Calculated properties

Task: estimate the DFT-PBEsol result for Cd8Mg2SeSTe8 in P1.
Answer: average volume per atom 32.3 A^3/atom